First-principles data

compound & space group & case & method & remark & metastable transition level above valence band (-4/-5) [eV] & metastable transition level below conduction band (-4/-5) [eV] \\
\hline
monoclinic HfO2 & P21/c & vacancy of Hf next to interstitial H & hybrid DFT (HSE06) & the host may rearrange around v_Hf–H_i(-5); v_Hf–H_i(-5) may not be converged & 3.69 & 2.00 \\